Simulation summary

Calculations on an ordered monolayer of the carboxylic acid C12H24O3 (R-COOH → RCOO* + H*, R = 11-hydroxyundecyl, H* on a surface anion) on bare AlN(10-10) (4.32 molecules per nm², 2 per cell) with r2SCAN+rVV10 on rev-vdW-DF2 geometries (remark: this kind of calculation missed its lab check; such changes were mostly too negative) yield a surface-dipole contribution to the work function change on coating (vacuum-level step, no band bending) of -0.46 eV.
Calculations on an O atom (bonded to 1 In, 2 Ga and 1 Zn; 3.99 Å from the defect) at interstitial H (charge +1; as a hydroxyl; nearest metals Zn at 2.2 Å, Zn at 2.4 Å, In at 2.6 Å, Zn at 2.6 Å and Ga at 2.9 Å) in amorphous indium gallium zinc oxide with an atomic ratio of In:Ga:Zn = 1:3:2 with r2SCAN (remark: not checked against measurements; a learned potential made the glass; without the cell's charged background, about 0.2 eV higher per unit of positive charge; with the core hole its sign may differ) yield an initial-state O 1s binding energy relative to the average for oxygen in the defect-free film of 0.35 eV and an initial-state O 1s core-level shift (CLS) from the same atom's binding energy in the pristine structure of 0.06 eV.
Calculations on Rh at the Σ5 (210)[001] symmetric tilt grain boundary in bcc Mo (one solute atom per 0.89 nm²) with RPBE (remark: the same calculation in r2SCAN missed its lab check) yield an E_seg at the most favorable segregation site, relative to a substitutional site in bulk Mo (negative if bound) of -1.10 eV.
With PBEsol on r2SCAN+rVV10 geometries, we obtain for a polar o-phase (Pca21) Hf0.5Zr0.5O2 (111) layer between two grounded Rh (111) contacts (6 cation planes thick, ordered alloy, fcc Rh strained to fit the film, abrupt single-domain model, polarization counted from cubic fluorite, with 1/2 O removed and 1/2 F added for each outermost cation at its top interface, polarized toward the top interface) (remark: not checked against measurements) a top-interface CBO shift from the stoichiometric-interface value of -0.16 eV.
Calculations on a N dopant on an O site adjacent to an Al dopant on a Zr site (N_O–Al_Zr) in monoclinic ZrO2 (P2_1/c, no. 14) (charge +3, spin 1/2, on the O site with 3 Zr at a mean 2.09 Å, about C1 symmetry, nucleus: Zr with 7 O at 2.03 to 2.40 Å, 3.38 Å from the atom with the most spin) with HSE06 (remark: the isotropic part is numerically unsure by about 3 MHz; the isotropic part lacks core polarization) yield an A(⁹¹Zr) principal value (smallest in magnitude) of -3.81 MHz, an intermediate-magnitude principal value of the ⁹¹Zr hyperfine tensor of -3.92 MHz and a ⁹¹Zr principal hyperfine coupling constant of largest magnitude of -7.11 MHz.
Calculations on the pre-reactive complex for the oxidative addition reaction RuCl2(CO)2 + SiH2Cl2 → Ru(SiH2Cl)Cl3(CO)2 in the gas phase (spin multiplicity 1) with ωB97X-D3(BJ) yield a ΔS(298 K, 1 bar) relative to separated reactants of -180.6 J/(mol K), an additional inter-reactant Ru–Cl bond distance of 2.58 Å, a Ru-Cl Mayer bond order (extra bond between the reactants) of 0.28 and a net Hirshfeld charge on the first reactant moiety of -0.31 e.
Calculations on in-plane diffusion of S in the Σ = 7 (321)[-111] symmetric tilt grain boundary of Cu (fcc) with RPBE (remark: the same calculation in r2SCAN missed its lab check; may depend on the cell's width) yield a diffusion barrier of the S interstitial or interstitialcy along [-111] of 0.79 eV and a diffusion barrier of the S interstitial or interstitialcy along [1-45] of 0.79 eV.
With transition-state theory on r2SCAN+rVV10, we obtain for a single Ru adatom at an A step (with a square microfacet) of Os(0001) (remark: this method missed its lab check on barriers) a hop frequency per pathway on the terrace at 25 °C of 2800 s⁻¹, a hop frequency per pathway on the terrace at 100 °C of 190000 s⁻¹, a hop frequency per pathway on the terrace at 250 °C of 2.4e+07 s⁻¹ and a hop frequency per pathway on the terrace at 400 °C of 3.5e+08 s⁻¹.
Calculations on SiI3OCH3 adsorbed on the Si-terminated HfSi(210) surface (b < c < a) with detailed balance with unit sticking on rev-vdW-DF2 (remark: this method missed its lab check on binding energies; an adsorbate has partly split; some starts fell apart, so it may be short-lived) yield a log10 of the desorption rate constant in s⁻¹ at 200 °C of -10.9, a log10 of the desorption rate constant in s⁻¹ at 300 °C of -6.1 and a log10 of the desorption rate constant in s⁻¹ at 400 °C of -2.7.
Calculations on Pt in place of one Ta atom 0.9 Å below the N-terminated ε-TaN(10-11) surface with RPBE on rescaled rev-vdW-DF2 geometries (remark: the same calculation in rev-vdW-DF2 missed its lab check on pure metals; a host atom moved far off its site) yield a substitutional energy of Pt at the Ta site (μ_Pt and μ_Ta from the pure solids) of 1.89 eV and a segregation energy relative to the equivalent site 3.3 Å below the surface (negative if this site is favored) of -1.83 eV.
With r2SCAN, we obtain for Ti on Mg's site next to interstitial H in MgO (Fm-3m) (charge +1, C3v symmetry, local vibrational mode: the highest of 2, mainly a stretch of Ti-H) a harmonic vibrational wavenumber of 2128 cm^-1 and a harmonic wavenumber with deuterium substituted for the hydrogen atom of the defect of 1524 cm^-1.
With r2SCAN, we obtain for an O atom (bonded to 1 In and 2 Ga; 3.65 Å from the defect) at an O vacancy holding one H (charge -1; as H on metal; the missing O was bonded to 4 In; nearest metals In at 2.0 Å, In at 2.1 Å, In at 2.3 Å, In at 2.4 Å and In at 3.8 Å) in a-InGaO (In:Ga = 1:1) (remark: such values missed their lab check; a learned potential made the glass; it may ionize in a larger cell; metals trap two of the electrons, and in HSE06 such forms are almost never as stable as charge +1) a C_Q(¹⁷O) of 3.60 MHz and an asymmetry η_Q of the quadrupole coupling tensor of 0.58.
Calculations on gaseous Ni(acac) (name: (acetylacetonato)nickel) with G0W0@ωB97X-D3(BJ)//ωB97X-D3(BJ) (remark: not checked against measurements) yield a binding energy of the occupied level numbered 25 from the HOMO, degenerate sets counted once of 19.2 eV, a binding energy of the occupied level numbered 26 from the HOMO, degenerate sets counted once of 22.4 eV, a binding energy of the occupied level numbered 27 from the HOMO, degenerate sets counted once of 23.8 eV, a binding energy of the occupied level numbered 28 from the HOMO, degenerate sets counted once of 24.5 eV and a binding energy of the occupied level numbered 29 from the HOMO, degenerate sets counted once of 31.3 eV.
Calculations on the silicon nitride wet-etch step in which aqueous H3O⁺ breaks the Si-N bond of the model cluster Si(NH2)3-NH2 by acid hydrolysis (associative attack at 1 molar etchant, with 6 more water molecules included explicitly) with B3LYP-D4/C-PCM (remark: this method missed its lab check; ωB97M-V's Si-N barriers are far below those from measured etch rates) yield a free-energy increase ΔG at 25 °C between the two states identified by ωB97M-V as setting the barrier of 25.4 kJ/mol.
With r2SCAN, we obtain for wurtzite CdSe (P6₃mc) with an Ga-for-Cd substitution of 6.25%, 1.1×10²¹ per cm³ (periodic impurity array (q = 0), undoped r2SCAN+rVV10 latt. params., w/o SOC) (remark: the same calculation in HSE06 missed its lab check; the mass is rough, as the band is strongly mixed) an optical m* for n-type carriers of 0.482 m0 and an unscreened plasma energy ħω_p of 1.77 eV.
With HSE06, we obtain for a C dangling bond (backed by three Si, a C adatom over a second-layer C) with added Cl near the interface of SiO2 on the polar faces of 4H-SiC (a-SiO2, 0.4 Å from interface 1 with the Si-terminated (0001) face of 4H-SiC) (remark: one site in one model; this method missed its lab check) a Fermi contact term of the C-13 hyperfine interaction on the highest-spin-density atom, charge state +1 of 129.4 MHz.
With r2SCAN, we obtain for Gd/F co-doped o-HfO2 (nonpolar Pbcn, Gd on 6.25% of cation sites, F on 3.12% of anion sites) (relaxed lattice parameters and positions (zero stress), one Hf30Gd2O62F2 SQS, no configurational averaging) (remark: not checked against measurements) a minimum pseudocubic lattice parameter of 4.945 Å, a median of the three pseudocubic lattice parameters of 5.240 Å and a longest cell edge in the pseudocubic setting of 5.738 Å.
Calculations on a Nb dopant on a Zn site (Nb_Zn) in zinc-blende ZnSe (F-43m, no. 216) (μ_i = μ_i(pure element) for every species) with rev-vdW-DF2 with HSE06 band edges (remark: not checked against measurements) yield a ΔH_f (E_F = E_VBM + E_g/2) of 1.96 eV and a preferred defect charge q with the electron chemical potential at mid-gap of 1 e.
With binary-encounter-Bethe (BEB) theory on G0W0 levels//ωB97X-D3(BJ), we obtain for gaseous CH2FCHF (name: 1,2-difluoroethyl radical) (remark: this method missed its lab check) a maximum total EI cross section of 7.03 Å².
With LAK on r2SCAN geometries, we obtain for Zn2SnO4 (P4122) with In at 1.5×10²¹ cm⁻³ on 6.25% of Zn sites (neutral dopant in a periodic supercell, site coordinated by 6 O, undoped r2SCAN lattice parameters, site symmetry 2, without SOC) (remark: the same calculation in HSE06 missed its lab check; another form is close in energy, and other methods may prefer it) a calculated Δ(E_C − E_V) on doping for the host-like band edges of -0.049 eV.
With r2SCAN with half a core hole, we obtain for an O atom (neighbours Zn at 2.03 Å (which has 4 O), Zn at 2.08 Å (4 O), In at 2.09 Å (5 O), In at 2.17 Å (5 O); 3.36 Å from the defect) at an O vacancy (charge +2; the missing O was bonded to 3 In; nearest metals In at 2.0 Å, In at 2.3 Å, Zn at 3.3 Å, In at 3.3 Å and In at 3.6 Å) in a-InZnO (In:Zn = 2:1) (broadening = 1 eV, energy calibrated to expt. ZnO peak) (remark: such values missed their lab check; a learned potential made the glass; the structure isn't a minimum in HSE06; includes a lasting rearrangement of the glass) a leading-edge position of the O K-edge XAS at σ_abs = 0.25 Mb of 531.11 eV, an absorption-weighted mean photon energy ⟨E⟩ at the O K edge from 528 to 548 eV of 538.58 eV, an O K-edge XANES peak energy (peak 1 of 4) of 533.7 eV, an O K-edge photoabsorption peak location (no. 2 of 4) of 536.2 eV, a photon energy at the 3rd of 4 O K-edge absorption maxima of 539.4 eV and an E_peak (O K-edge XAS, peak 4 of 4) of 545.9 eV.
Calculations on Ag on Si's site in zinc-blende SiGe (F-43m) (an ordered alloy, net spin 2 μB at charge +1 and 1 μB at charge 0) with r2SCAN (remark: the spin is unsure; other motions may carry the capture; such barriers missed their lab check, and real ones can be far lower) yield an E_b (Marcus), electron capture, q = +1 of 2.25 eV.
Calculations on an Al atom (in C2H6Al; bonded to 2 C, and to 2 O of the surface) of reacted AlMe3 (split into C2H6Al (on O) and C2H6 (with CH3 from the slab, with no bond to the surface)) on α-cristobalite SiO2(101) with 4.9 OCH3 per nm² (coverage 0.61 per nm²) with HSE06 ΔSCF on r2SCAN+rVV10 geometries (remark: its lab check passed, but had no case like this; its calibration, in a metal, may not carry over; other products may be lower) yield an Al 2p3/2 BE (vs. E_vac of the adsorbate-free surface, one-point calibration to experiment) of 77.76 eV.
With r2SCAN+rVV10, we obtain for a C atom (in C9H17N2Zr; bonded to 3 H and N; one of 4 alike) of the adsorbed product of the step ZrCp(NMe2)3 → Zr(C5H5)(NMe2)2* + NMe2* on bare Ge(100), with buckled dimers (p(2×2)) (coverage 0.78 per nm²) (remark: the product may have lower forms) a smallest bond length d(C–H) of 1.09 Å, a maximum C–H bond length of 1.10 Å, a C-N bond distance of 1.47 Å and a vertical position with respect to the top non-H surface atom prior to adsorption of 2.2 Å.